Formula; Symmetry; System; Functional; Remark; Adsorption energy E_ads of F at the r2SCAN level [eV]
TaTiN₂ (110) surface; P4/mmm, tetragonal; -; DFT-r2SCAN; -; -2.362
IrZrHf; Fmmm, orthorhombic; slab: large; DFT-r2SCAN; -; -2.803
ordered Ta₀.₂Nb₀.₈C; Immm, orthorhombic; -; DFT-r2SCAN; -; -1.616
Ta₄CN (100) surface; C2/m, monoclinic; slab: large; DFT-r2SCAN; -; -1.932
Nb₂Zr (001) surface; I4/mmm, tetragonal; -; DFT-r2SCAN; -; -2.525
Ti₆ON₂ (113) surface; P4₂/mnm, tetragonal; slab: large; DFT-r2SCAN; -; -2.987
NiTiAs₂ (011̄1) surface; P3̄m1, trigonal; slab: large; DFT-r2SCAN; -; -1.318
Al₃Nb₅C (101̄0) surface; P6₃/mcm, hexagonal; slab: large; DFT-r2SCAN; -; -1.728
B2 RuZr (110) surface; -; -; DFT-r2SCAN; -; -2.415
Hf2MoC3; P-3m1; (10-12) surface; DFT-r2SCAN; -; -1.569
HfTi3As2; I4mm; -; DFT-r2SCAN; −3.05 eV on another face; -2.798
ScCo4Zn8; I4/mmm; (100) surface; DFT-r2SCAN; -; -1.883
Ta₂ZrB₄ (001) surface; Immm, orthorhombic; slab: large; DFT-r2SCAN; -; -2.577
Hf3Ti2Ge3; P63/mcm; (0001) surface; DFT-r2SCAN; -; -3.034
Al₅Ti₂Hf (114) surface; I4/mmm, tetragonal; -; DFT-r2SCAN; -; -2.497
PtNiSi₂ (111̄) surface; P2₁/m, monoclinic; -; DFT-r2SCAN; -; -1.385